DFT results

InSe(0001) [R3m] on MgO(100) [Fm-3m] by r2SCAN+rVV10 with HSE06 band edges => valence band lineup (film measured from the substrate) 0.88 eV, conduction band lineup (film measured from the substrate) -4.69 eV
InGaAs2(001) [P-4m2] [zincblende (100)] on ZnSnP2(100) [I-42d], coincidence cell 2 by DFT-HSE06 (remark: not checked against measurements) => valence band lineup (film measured from the substrate) 0.36 eV, conduction band lineup (film measured from the substrate) -0.77 eV
F-43m GaP(100) on I4/mmm Sr2ZnN2(001) by r2SCAN+rVV10 with HSE06 band edges => valence band lineup (film measured from the substrate) -0.03 eV, conduction band lineup (film measured from the substrate) 0.57 eV
La2SiO5(100) [P21/c] on Lu2O3(100) [Ia-3] by r2SCAN+rVV10 with HSE06 band edges => valence band lineup (film measured from the substrate) -0.32 eV, conduction band lineup (film measured from the substrate) 0.20 eV